Mn$_{2}$SSe [P3m1]
functional: vdW-DF2
remark: not the ground state
total magnetic moment per atom: 2.46 μB per atom